DFT results

At the one-shot HSE06 on r2SCAN+rVV10 orbitals and geometries level, a free-standing (111) film of 5 cation layers cut from cubic P-43m HfO2 (in-plane lattice relaxed, with areas as cut, bare, held to its symmetry) (remark: not checked against measurements) shows a total energy of the corresponding bulk phase relative to the bulk m-phase (P21/c) of 184.8 meV per cation.
At the DFT (r2SCAN) level, an O atom (bonded to 1 In, 1 Ga and 2 Zn; 2.10 Å from the defect) at an O vacancy holding one H (charge +1; as H on metal; the missing O was bonded to 3 Ga and 1 Zn; nearest metals Ga at 2.1 Å, Zn at 2.2 Å, Ga at 2.4 Å, Ga at 2.5 Å and Ga at 3.1 Å) in InGaZnO₄ (amorphous, low density, 5.53 g/cm³) (remark: not checked against measurements; a learned potential made the glass; the structure isn't a minimum in HSE06; without the cell's charged background, about 0.2 eV higher per unit of positive charge; with the core hole its sign may differ) shows an initial-state ΔBE(O 1s) vs. the O mean in the defect-free film of 0.26 eV and an initial-state contribution to the O 1s binding energy shift, referenced to the same atom with no defect present of 0.34 eV.
At the hybrid DFT (HSE06) level, O substituting for N in a stack of amorphous HfO₂ sandwiched between TaN(001) electrodes, with 4.8 nm⁻² of excess O (interface 1, 0.9 Å from the electrode's outermost plane, site bonded to 1 Hf and 5 Ta, 8.0×10¹³ /cm²) (remark: one site in one model; not checked against measurements) shows an E_form (EF = electrode Fermi level, μ referenced to molecular O₂ and N₂) of -1.58 eV.
At the a collision-limit estimate on PBE0-D3(BJ) level, the gas-phase reaction ReF4 → ReF3 + F (remark: not checked against measurements) shows a log₁₀ of the upper-bound high-pressure-limit rate coefficient in s⁻¹ at 200 °C of -33.4, a log₁₀ of the upper-bound high-pressure-limit rate coefficient in s⁻¹ at 300 °C of -24.6 and a log₁₀ of the upper-bound high-pressure-limit rate coefficient in s⁻¹ at 400 °C of -18.5.
At the HSE06 ΔSCF on r2SCAN geometries level, an O atom (neighbours Ga at 1.86 Å (which has 5 O), Ga at 1.88 Å (6 O), In at 2.07 Å (4 O); 3.52 Å from the defect) at an O vacancy (charge 0; the missing O was bonded to 1 In and 3 Ga; nearest metals In at 1.5 Å, Ga at 1.6 Å, Ga at 2.7 Å, Ga at 2.7 Å and Ga at 3.1 Å) in amorphous In-Ga oxide (In:Ga = 1:1) (remark: not checked against measurements; a learned potential made the glass; includes a lasting rearrangement of the glass) shows an O 1s binding energy relative to the average for oxygen in the defect-free film of -0.26 eV.
According to r2SCAN with HSE06 band edges, Moᵢ in 4H-silicon carbide (at the chemical-potential limit giving the lowest formation energy, Δμ(Mo) = -0.3 eV (elemental reference)) (remark: a lower state may be missing; the defect may not keep this charge in a larger cell; not checked against measurements) has a formation energy in the -1 charge state with the Fermi level at the valence band maximum of 12.51 eV.
According to PBEsol + Boltzmann transport with a constant mean free path, cubic Laves phase Au₂Pb (at the r2SCAN equilibrium geometry) (remark: the same calculation in r2SCAN missed its lab check) has a 1/(e·abs(mean RH)) at 295 K of 0.284 ×10²² cm⁻³ and a Hall mobility at 295 K divided by the mean free path in nm of 5.31 cm2/V·s.
At the DFT (r2SCAN) level, an O vacancy holding one H (charge 0; as H on metal; the missing O was bonded to 2 Ga and 2 Zn; nearest metals Zn at 1.4 Å, Ga at 1.9 Å, Ga at 2.3 Å, Zn at 2.6 Å and Zn at 3.0 Å) in a-InGaZnO (In:Ga:Zn = 1:1:4) (remark: not checked against measurements; a learned potential made the glass; this form is never the stable one in HSE06) shows a standard deviation of the complete electron paramagnetic resonance line shape from hyperfine coupling to indium, gallium and hydrogen nuclei of 48.0 mT, a standard deviation of the complete electron paramagnetic resonance line shape from hyperfine coupling to all indium, gallium and hydrogen nuclei but the single largest contributor of 4.9 mT and a spin participation number divided by the number of atoms in the cell (N ≈ 160) of 0.050.
At the LDA on PBEsol geometries level, randomly distributed substitutional Cu on Al sites in Cu₃Al [No. 59] (25% of Al sites, equivalent to 6.2 per 100 total lattice sites) shows a Fermi-level DOS per atom of 0.30 states/(eV atom).
At the scalar-relativistic LDA level, an isolated pair of neutral Cu and Ru atoms (lowest electronic state found, relative to the separate atoms) (remark: not checked against measurements) shows an interatomic potential energy U(r) at r = 1.3 Å of 26.09 eV, an interatomic potential energy U(r) at r = 1.4 Å of 15.20 eV, an interatomic potential energy U(r) at r = 1.5 Å of 8.450 eV, an interatomic potential energy U(r) at r = 1.6 Å of 4.161 eV, an interatomic potential energy U(r) at r = 1.8 Å of -0.656 eV and an interatomic potential energy U(r) at r = 2 Å of -2.412 eV.
At the DFT (r2SCAN) level, K_In in bixbyite indium oxide [No. 206] (at the 8a Wyckoff position with 6 O nearest neighbours, average distance 2.18 Å) (remark: the spin is unsure; this charge state isn't settled) shows a m_loc(K), q = 0, PAW-sphere projection of 0.00 μ_B.
According to hybrid DFT (HSE06), interstitial H near the interface of Si₃N₄ with GaN of either polarity (2.5 Å deep in a-Si₃N₄ from interface 2 with the (0001̄) N face of GaN, coordination 1 N (q = +1), 1 Si (q = -1)) (remark: one site in one model; its depth differs with its charge) has a total spin magnetisation in charge state -1 of 0.00 μ_B, a shortest bond length of the H atom, to Si, charge state -1 of 1.476 Å and a net atomic charge on the H atom from IAO population analysis, charge state -1 of -0.17 e.
According to LAK on r2SCAN geometries, an H atom (neighbours In at 1.73 Å (which has 3 O), Zn at 1.91 Å (4 O); nearest O at 2.31 and 2.60 Å) at interstitial H (charge -1; as H on metal; nearest metals In at 1.7 Å, Zn at 1.9 Å, Ga at 2.3 Å, Ga at 2.9 Å and In at 3.3 Å) in a-InGaZnO (In:Ga:Zn = 1:3:2) (remark: such values missed their lab check, which had only other elements; a learned potential made the glass; usually not the lowest form at this charge) has a ²H QCC (C_Q) of 0.076 MHz and a quadrupole asymmetry parameter η of 0.21.
According to ωB97M-V/SMD//B3LYP-D4, the splitting of Ga(OH)₂(H₂O)-OGa(OH)₂(H₂O) (model cluster for Ga₂O₃) at its Ga–O bond by aqueous HF with two etchant molecules taking part (3 more waters included explicitly, 1 mol dm⁻³ etchant with its components already associated, metal first takes up the new ligand) (remark: this method missed its lab check; includes the metal's uptake of water; the metal may hold too few waters; forms with a further bridge, which can be much lower, were left out) has an electronic energy of the reactant complex relative to the isolated reactants of -101.0 kJ/mol, an electronic energy ΔE of the first TS (formation of the gallium-fluorine bond) with the isolated reactants as zero of -66.8 kJ/mol, an electronic energy of the first intermediate (bond intact, new non-water ligand on the metal) relative to the separated reactants of -131.8 kJ/mol, a relative electronic energy of TS2 (Ga–F bond forming, separated reactants = 0) of -106.6 kJ/mol, a second-intermediate electronic energy (bond not yet cleaved, incoming non-water group coordinated to the metal, zero at infinitely separated reactants) of -165.6 kJ/mol and an E_elec(TS3, Ga–O cleavage) − ΣE_elec(isolated reactants) of -121.0 kJ/mol.
According to transition-state theory with Eckart tunneling on PBE0-D3(BJ)//ωB97X-D3(BJ), the gas-phase protolysis SiH2I2 + HCOOH → SiH2IOCHO + HI (remark: the same calculation in ωB97M-V missed its lab check on rates) has a log10 k_HPL at 100 °C (k in cm³/molecule/s) of -23.4, a log10 k_HPL at 200 °C (k in cm³/molecule/s) of -21.5, a log10 k_HPL at 300 °C (k in cm³/molecule/s) of -20.3 and a log10 k_HPL at 400 °C (k in cm³/molecule/s) of -19.4.
At the scalar-relativistic ωB97M-V level, an isolated pair of neutral Kr atoms (lowest electronic state found, relative to the separate atoms) (remark: the same calculation in r2SCAN missed its lab check on noble gases' repulsion below 80 eV) shows an interatomic potential energy U(r) at r = 3.5 Å of 0.021 eV and an interatomic potential energy U(r) at r = 3.75 Å of -0.006 eV.
At the DFT (r2SCAN) level, an O atom (neighbours Ga at 1.82 Å (which has 4 O), Ga at 1.83 Å (4 O), Zn at 2.17 Å (5 O); 2.45 Å from the defect) at interstitial H (charge -1; as H on metal; nearest metals Ga at 1.6 Å, Zn at 1.9 Å, Zn at 2.6 Å, Ga at 2.7 Å and Ga at 3.1 Å) in a-InGaZnO (In:Ga:Zn = 1:3:6) (remark: such values missed their lab check; a learned potential made the glass; usually not the lowest form at this charge) shows a ¹⁷O quadrupolar coupling constant C_Q of 5.48 MHz and a quadrupole asymmetry parameter η of 0.84.
According to B2GP-PLYP-D3(BJ)//ωB97X-D3(BJ), the gas-phase ion-pair formation e⁻ + HfBr(NMe2)3 → Hf(NMe2)3⁺ + Br⁻ + e⁻ (remark: not checked against measurements) has a thermochemical onset at 0 K of 7.06 eV.
At the DFT (r2SCAN) level, the (Hᵢ–Li_Zn) defect complex in zinc oxide (charge state 0) (remark: such values missed their lab check, which had only other elements) shows an initial-state ΔEB(Zn 2p) w.r.t. perfect crystal (avg. of 3 atoms at r = 3.2 Å from defect center, lower-valued of 2 site types at this r) of -0.14 eV, a mean Zn 2p BE shift vs. defect-free bulk in the initial-state approximation (3 atoms 3.2 Å from the defect centre, higher-valued of 2 groups at this distance) of 0.27 eV and a Zn 2p binding-energy shift from the defect-free crystal in the initial-state approximation (average of 3 atoms 3.4 Å from the defect center) of 0.00 eV.
At the LC-ωPBE-D3(BJ)/SMD//B3LYP-D4 with no outer waters level, the aqueous conversion of C2H6O7P2²⁻ (singlet, protonated at alcohol O and phosphoryl O ×2) to C2H6O7P2²⁻ (singlet, closed by a hydrogen bond from an acidic OH to another of its oxygens, protonated at alcohol O and phosphoryl O ×2) (ligand, in any protonation state: 1-hydroxyethane-1,1-diphosphonate) (remark: not checked against measurements) shows a standard-state Gibbs free energy change (25 °C) of -18.7 kJ/mol.
At the r2SCAN+rVV10//rev-vdW-DF2 level, HF* → F* + H* on the Si-terminated IrSi(011) surface (b < a < c setting) (remark: the same calculation in rev-vdW-DF2 missed its lab check) shows an intrinsic activation energy of the surface step, from the adsorbed reactant of 0.10 eV and an apparent activation barrier, referenced to the gas-phase reactant of -0.29 eV.
At the rev-vdW-DF2 level, the reaction CH3CHOH* → CH3CHO* + H* on Ir(111) (remark: not checked against measurements) shows a reaction energy with each species adsorbed separately of -0.01 eV.
According to RPBE on r2SCAN geometries, vacancy-assisted copper migration in cobalt disilicide [No. 225] (substitutional on the Co site, paired with V_Co) (remark: not checked against measurements) has an impurity–vacancy binding energy (positive if attractive) of -0.02 eV.
According to HSE06 on r2SCAN geometries, an O atom (bonded to 3 Ga; 2.77 Å from the defect) at an O vacancy holding one H (charge -1; as H on metal; the missing O was bonded to 2 Ga and 1 Zn; nearest metals Ga at 1.3 Å, Ga at 2.0 Å, Zn at 2.1 Å, Ga at 3.1 Å and Ga at 3.3 Å) in amorphous Ga-Zn-O with Ga:Zn = 2:1 (remark: such values missed their lab check; a learned potential made the glass; metals trap two of the electrons, and in HSE06 such forms are almost never as stable as charge +1) has a ¹⁷O quadrupolar coupling constant C_Q of 6.52 MHz.